Computed values

At the r2SCAN level, an O vacancy in amorphous In-Zn oxide (In:Zn = 5:1) (21 sampled sites that can trap electrons, Fermi level at the conduction band minimum) (remark: a learned potential made the glass; not checked against measurements) shows a share of sites most stable in charge state 0 of 5 %.